{"formula": "a-InGaO (In:Ga = 2:1)", "case": "O atom (bonded to 1 In and 2 Ga; 3.25 Å from the defect) at interstitial H (charge -1; as H on metal; nearest metals In at 1.8 Å, In at 2.0 Å, In at 3.0 Å, In at 3.4 Å and Ga at 3.5 Å)", "xc": "r2SCAN meta-GGA", "remark": "such values missed their lab check; a learned potential made the glass; usually not the lowest form at this charge; includes a lasting rearrangement of the glass", "electric quadrupole coupling constant C_Q of the O-17 nucleus [MHz]": 5.05, "asymmetry parameter η of the electric field gradient tensor": 0.09}
{"formula": "hexagonal La2O3", "sg": "P-3m1", "case": "Fe on La's site, charge 0, spin 5/2, about C3v symmetry, nucleus: La with 7 O at 2.37 to 2.77 Å, 3.93 Å from the atom with the most spin, mean of 6 alike", "xc": "HSE06 hybrid DFT", "net spin within the atom's Voronoi cell [electrons]": 0.004, "p-orbital spin population in the atom's PAW sphere [electrons]": 0.001, "Nd↑ − Nd↓ in the atom's PAW sphere [electrons]": 0.002, "f component of the site's PAW-sphere spin magnetisation [electrons]": 0.001}
{"formula": "CHOH adsorbed on Mo(110) precovered with 1.7 (CH3)3CN per nm²", "case": "1.75 nm² cell", "xc": "rev-vdW-DF2", "minimum adsorbate–surface C–Mo distance [Å]": 2.11, "minimum adsorbate–surface H–Mo distance [Å]": 2.06, "minimum adsorbate–surface O–Mo distance [Å]": 2.31, "C–H bond distance in the adsorbate [Å]": 1.15, "C–O bond distance in the adsorbate [Å]": 1.46, "O–H bond distance in the adsorbate [Å]": 0.98}
{"formula": "polar orthorhombic (Pca21) Hf0.5Zr0.5O2 with Ag on 6.25% of the cation sites and compensating vacancies on 4.69% of the O sites", "case": "stress-free, one quasi-random Hf15Zr15Ag2O61 cell, single domain, axis 1 the long one and 3 along the polarization as counted from fluorite", "xc": "DFT (PBEsol)", "remark": "not checked against measurements", "31 component of the piezoelectric stress tensor e [C/m²]": 0.14, "32 component of the piezoelectric stress tensor e [C/m²]": -1.21, "15 component of the piezoelectric stress tensor e [C/m²]": 0.25, "24 component of the piezoelectric stress tensor e [C/m²]": 0.91}
{"formula": "short-circuited Mo(110)/wurtzite Al₀.₆₇Sc₀.₃₃N(0001)/Mo(110) capacitor", "case": "8 cation planes thick, ordered alloy with zigzag chains of the rarer cation, bcc Mo strained to fit the film, single domain, with Ti in place of the metal of the electrode's first plane at its top interface, polarized toward the top interface", "xc": "r²SCAN+rVV10", "remark": "not checked against measurements; an interface reacted", "out-of-plane electric field in the film (negative when opposite to the polarization) [MV/cm]": -1.1}
{"formula": "rutile SnO₂", "sg": "P4₂/mnm", "case": "Mn_Sn defect, q = -1, S = 2, near-C2h point group", "xc": "DD-PBE0 on HSE06 geometries", "total spin population on the Mn atoms [electrons]": 3.81, "total spin population on the O atoms [electrons]": 0.16, "total spin population on the Sn atoms [electrons]": 0.03}
{"formula": "Sn(NMe2)4 adsorbed on bare wurtzite ZnO(10-10)", "case": "coverage 0.75 per nm², intact", "xc": "r²SCAN+rVV10", "shortest Sn-O bond length between adsorbate and surface [Å]": 2.09, "shortest N-Zn bond length between adsorbate and surface [Å]": 1.98, "largest adsorption-induced change in Sn-N bond length [Å]": 0.241, "largest adsorption-induced change in C-N bond length [Å]": 0.028, "largest adsorption-induced change in C-H bond length [Å]": 0.011}
{"formula": "crystalline Si₃Ge (P-4m2) with 1.9×10²⁰ cm⁻³ of N impurities at 0.521% Si-site occupancy", "case": "ordered alloy, neutral-dopant supercell, site adjacent to 4 Si atoms, cell held at the pristine r2SCAN lattice, mirror-only site symmetry, spin-orbit coupling omitted", "xc": "r2SCAN meta-GGA", "remark": "not checked against measurements", "energy of the conduction-band valley at fractional position 0.33 along the Γ→Z line relative to the conduction-band minimum, undoped host [eV]": 0.189}
{"formula": "clean (100) surface of TiN", "case": "reaction H2S → SH* + H* (dissociative adsorption), surface cell area 1.16 nm²", "xc": "transition-state theory on rev-vdW-DF2//r²SCAN+rVV10", "remark": "r2SCAN+rVV10 missed its lab check on barriers; its electronic state is in doubt", "log₁₀ of the first-order rate constant for reaction from the adsorbed state, in s⁻¹, at 100 °C": 10.2, "log₁₀ of the first-order rate constant for reaction from the adsorbed state, in s⁻¹, at 200 °C": 10.6, "log₁₀ of the first-order rate constant for reaction from the adsorbed state, in s⁻¹, at 300 °C": 10.8, "log₁₀ of the first-order rate constant for reaction from the adsorbed state, in s⁻¹, at 400 °C": 10.9}
{"formula": "TiAl", "sg": "P4/mmm", "case": "chlorine hopping between interstitial positions, at the highest saddle for 3D diffusion, Cl coordinated by 3 Al and 3 Ti, host Al/Ti displaced off lattice sites", "xc": "r2SCAN meta-GGA", "remark": "run without spin, though r2SCAN would give the crystal moments", "Cl Bader charge [e]": -1.38, "Bader atomic volume of chlorine [Å3]": 17.8}
{"formula": "bulk ZrF4", "sg": "C2/c", "case": "etch reaction ZrF4(s) + 3 Hacnac(g) → ZrF(acnac)3(g) + 3 HF(g) (acnac = 4-iminopent-2-en-2-olate)", "xc": "r²SCAN+rVV10", "total reaction energy per atom removed [eV]": 3.02}
{"formula": "reaction Co(tmeda)(CH3)Cl* + H* → Co(tmeda)Cl* + CH4* on Al/Co-terminated CoAl(110)", "case": "tmeda: tetramethylethylenediamine", "xc": "RPBE//rev-vdW-DF2", "remark": "this method puts whole depositions too far uphill", "ΔE of reaction with adsorbates at infinite separation [eV]": -1.11}
{"formula": "amorphous As₂Se₃ network", "case": "reaction Se-Se + HCl → Se-Cl + H-Se of one molecule with one Se-Se bond, one 2.36 Å target bond screened for a low TS, attacked Se coordinated by 1 Se and 1 As, leaving Se coordinated by 1 Se and 1 As at 99° to the bond", "xc": "r²SCAN on r²SCAN+rVV10 geometries", "remark": "the same calculation in r2SCAN+rVV10 missed its lab check on reaction energies; a learned potential made the glass", "ΔE_rxn (vs. free molecule + empty glass, negative = favourable) [eV]": 0.82}
{"formula": "ZrO2/SiO2 on Si(001)", "case": "Si dangling bond (backed by two Si and one O) (charge +1; 1.0 Å into the Si from the Si/SiO2 interface at the channel's lower face; nearest its centre are Si at 0.0 Å, O at 1.6 Å and Si at 2.3 Å) in a stack", "xc": "PBEsol on HSE06 geometries", "remark": "atoms' shifts narrowly missed their lab check; one small model of the interface", "initial-state ΔBE(Si 2p) due to the defect (single atom, lower ΔBE of 2 site types 4.2 Å from defect center) [eV]": 0.25, "initial-state ΔBE(Si 2p) due to the defect (single atom, higher ΔBE of 2 site types 4.2 Å from defect center) [eV]": 0.34, "O 1s ΔBE due to the defect (initial state, single atom, r = 4.5 Å from the defect centre) [eV]": 0.24}
{"formula": "hydroxylated m-HfO₂(1̄11) slab with 2.3 singly coordinated and 2.3 bridge-bonded OH groups per nm² of surface", "case": "N atom (in C16H40N4Ta; bonded to C and Ta) of reacted Ta(NtBu)(NEt2)3 (turned into C16H40N4Ta (with H from the slab, on O)), θ = 0.57 nm⁻²", "xc": "PBEsol ΔSCF on r²SCAN+rVV10 geometries", "remark": "its lab check passed, but had no case like this; other products may be lower", "binding energy Eb of the nitrogen 1s level with respect to the vacuum level of the surface without adsorbates (calibrated to one measured line) [eV]": 401.55}
{"formula": "amorphous SiO2 with 4.1 OH per nm²", "case": "band of the bend of OH bonded to Si (the highest in wavenumber of 3 such; one mode per cell) at the reacting site before the step O-H* + (O)2Hf(C5H5)(NMe2)* → (O)3Hf(C5H5)* + HNMe2 (earlier: HfCp(NMe2)3 binds at O-H and loses NMe2 as HNMe2, then the grafted group loses NMe2 as HNMe2 to another O-H), 1.5 nm² cell", "xc": "rev-vdW-DF2", "remark": "such values missed their lab check in r2SCAN+rVV10; one small patch, and a learned potential made the glass", "ω_harm [1/cm]": 1140}